A neutral interstitial C atom in AlNi (R-3m) (32 atoms per supercell) was studied in LDA, where its electronic density of states near the Fermi level (within about 0.4 eV) equals 0.481 states/eV per atom.
Substitutional Nb on the Zr site in cubic ZrN (1/16 substitution) was studied in r2SCAN (remark: doubtful), where its electronic density of states near the Fermi level (within about 0.4 eV) equals 0.308 states/eV per atom.
CuCo2S4 (Fd-3m) was studied in MS2, where its electronic density of states near the Fermi level (within about 0.4 eV) equals 0.398 states/eV per atom.
Within PBE, a neutral interstitial H atom in rock-salt HfC (32 atoms per supercell) is found to have an electronic density of states near the Fermi level (within about 0.4 eV) of 0.143 states/eV per atom.
Within r2SCAN, a neutral Si-site vacancy in Ti$_{2}$SiGe (P2/m) (24 atoms per supercell) is found to have an electronic density of states near the Fermi level (within about 0.4 eV) of 0.662 states/eV per atom.
Si$_{8}$GeCSn$_{6}$ (Cm) was studied in PBE, where its electronic density of states near the Fermi level (within about 0.4 eV) equals 0.220 states/eV per atom.
Within r2SCAN, substitutional Fe on the Co site in NiPd$_{2}$Co (Pmm2) (dopant: Fe, 25%) is found to have an electronic density of states near the Fermi level (within about 0.4 eV) of 0.833 states/eV per atom, a degree of spin polarisation around E$_{F}$ of -67.47 %, a cell spin magnetic moment of 14.66 Bohr magnetons and a maximum local spin moment of 3.317 Bohr magnetons.
Within r2SCAN, a neutral Sc-on-Cd antisite defect in Al$_{2}$CdSc$_{4}$Mg (R-3m) (32 atoms per supercell) is found to have an electronic density of states near the Fermi level (within about 0.4 eV) of 0.787 states/eV per atom.
Ni6In2BiSb (Pmm2) was studied in PBEsol, where its electronic density of states near the Fermi level (within about 0.4 eV) equals 0.585 states/eV per atom.
Substitutional Co on the Cu site in GaCuTe$_{2}$ (R-3m) (1/7 substitution) was studied in r2SCAN, where its electronic density of states near the Fermi level (within about 0.4 eV) equals 0.464 states/eV per atom.
A neutral Mo-site vacancy in TaMoS$_{2}$Se$_{2}$ (P3m1) (24 atoms per supercell) was studied in WC, where its electronic density of states near the Fermi level (within about 0.4 eV) equals 0.555 states/eV per atom.
Within LDA, a neutral N-site vacancy in TiHfN$_{2}$ (P-6m2) (36 atoms per supercell) is found to have an electronic density of states near the Fermi level (within about 0.4 eV) of 0.328 states/eV per atom.